First-principles data

With DFT (r2SCAN), we obtain for Ag2 O6 Pa1 Sb1 (space group R3, no. 146) a magnetic moment per atom of 0.0 μB per atom.